Simulation summary

LAK on r2SCAN geometries predicts that an O atom (bonded to 1 In and 2 Zn at 1.92 to 2.33 Å) in amorphous InGaZnO4 quenched at 3 K/ps (quenched, defect-free, sample ID 2) (remark: such values missed their lab check; a learned potential made the glass) has a ¹⁷O quadrupolar coupling constant C_Q of 1.55 MHz.